First-principles data

1. amorphous In-Ga-Zn oxide (In:Ga:Zn = 4:2:3), O atom (bonded to 2 In and 1 Zn; 3.30 Å from the defect) at interstitial H (charge +1; as a hydroxyl; nearest metals Ga at 2.5 Å, In at 2.5 Å, In at 2.6 Å, Ga at 2.7 Å and In at 2.8 Å): HSE06 on r2SCAN geometries (remark: such values missed their lab check; a learned potential made the glass) ¹⁷O quadrupolar coupling constant C_Q 3.84 MHz
2. 4H-carborundum, substitutional vanadium impurity at the Si site, 4H, Si(k) site, q = +1, defect concentration 1×10²⁰ cm⁻³, free-carrier scattering neglected, directionally averaged: PBEsol (partly with r2SCAN force constants) + T-matrix and Boltzmann transport (remark: the same calculation in r2SCAN missed its lab check on dopants that give free carriers; from a small supercell, whose images affect the defect strongly) LTC at 300 K with the defect modelled solely by its mass difference ΔM 304 W/m·K